With r2SCAN, we obtain for B2 NiGa (Pm-3m) a λ of 0.475 and an electron mean free path at 300 K of 9.171 nm.
Calculations on Ba2NH (R-3m) (-0.5% biaxial strain in the (0001) plane) with PBE yield a calculated lowest direct bandgap of 1.344 eV.
With MS2, we obtain for Au (Fm-3m) a DOS within ~0.2 eV of E_F of 0.280 states/eV per atom and a mean Fermi velocity ⟨v_F⟩ of 13.52 10⁵ m/s.
Calculations on C15 Laves phase BaPd2 with PET-OMAD-S (machine-learned potential) yield a V/N of 20.7 Å3/atom.
With PBEsol, we obtain for AlCu3 (P-6m2) (in the NiCu3 lattice) a DOS within ~0.2 eV of E_F of 0.259 states/eV per atom, a mean Fermi velocity ⟨v_F⟩ of 7.885 10⁵ m/s, an isotropically averaged Drude plasma energy of 7.416 eV, an in-plane Drude plasma frequency of 7.101 eV, a ħω_p,c of 8.010 eV and a ⟨ρλ⟩ (orientational average) of 9.007 10⁻¹⁶ Ω m².
With r2SCAN, we obtain for D03 LaMg3 an enthalpy of formation of -0.15 eV per atom. Measurements on LaMg3 (Fm-3m) find a formation enthalpy of -12.9 kcal/mol (298 K).
Calculations on B1 strontium telluride with PBE yield a VRH Poisson's ratio of 0.241, a longitudinal sound speed in the polycrystalline material of 3.554 km s⁻¹, an aggregate shear-wave velocity V_S of 2.075 km s⁻¹ and a θ_D from elastic constants of 203.7 K.
Calculations on LiNi2Ge (Fm-3m) (on the lattice of LiNi2Sn) with PBEsol yield a DOS within ~0.2 eV of E_F of 0.764 states/eV per atom, a mean Fermi velocity ⟨v_F⟩ of 4.096 10⁵ m/s, a Hill shear modulus of 23.46 GPa, a Young's modulus E in the Hill approximation of 62.56 GPa, an elastic constant C11 of 69.60 GPa and an elastic constant C12 of 58.99 GPa.